Simulation summary

compound  space group  method  remark  result
K3Fe2Se4  No. 62  r2SCAN+rVV10  -  phonon cut-off frequency ν_max 288 cm-1; average phonon frequency ⟨ω⟩ 136 cm-1; Debye characteristic temperature from the first moment of the phonon spectrum 261 K; widest gap in the phonon density of states 11 cm-1; zero-point vibrational energy 25.3 meV atom⁻¹; specific heat at constant volume at 298 K 0.394 J/g·K
ZrOSCl6  No. 14  r2SCAN+rVV10  has imaginary modes  phonon cut-off frequency ν_max 1157 cm-1; highest long-wavelength LO phonon frequency ωLO 1157 cm-1
Ca(HF2)2  No. 70  r2SCAN  -  phonon cut-off frequency ν_max 2003 cm-1; highest long-wavelength LO phonon frequency ωLO 2003 cm-1; average phonon frequency ⟨ω⟩ 554 cm-1; Debye characteristic temperature from the first moment of the phonon spectrum 1063 K; widest gap in the phonon density of states 455 cm-1; zero-point vibrational energy 103.0 meV atom⁻¹
Ni2Sc2O7  No. 227  r2SCAN+U  -  phonon cut-off frequency ν_max 766 cm-1; average phonon frequency ⟨ω⟩ 424 cm-1; Debye characteristic temperature from the first moment of the phonon spectrum 814 K; widest gap in the phonon density of states 0 cm-1; zero-point vibrational energy 78.9 meV atom⁻¹; specific heat at constant volume at 298 K 0.604 J/g·K
CaHfV2O8  No. 119  r2SCAN  -  phonon cut-off frequency ν_max 986 cm-1; highest long-wavelength LO phonon frequency ωLO 982 cm-1; average phonon frequency ⟨ω⟩ 397 cm-1; Debye characteristic temperature from the first moment of the phonon spectrum 762 K; widest gap in the phonon density of states 231 cm-1; zero-point vibrational energy 73.9 meV atom⁻¹
HfTeSe  No. 12  r2SCAN+rVV10  may be too low, without LO-TO splitting  phonon cut-off frequency ν_max 213 cm-1
ZnMn4O8  No. 166  r2SCAN+U  may be too low, without LO-TO splitting  phonon cut-off frequency ν_max 640 cm-1
Zr2CuGe4  No. 63  r2SCAN  -  phonon cut-off frequency ν_max 259 cm-1; average phonon frequency ⟨ω⟩ 168 cm-1; Debye characteristic temperature from the first moment of the phonon spectrum 323 K; widest gap in the phonon density of states 0 cm-1; zero-point vibrational energy 31.3 meV atom⁻¹; specific heat at constant volume at 298 K 0.307 J/g·K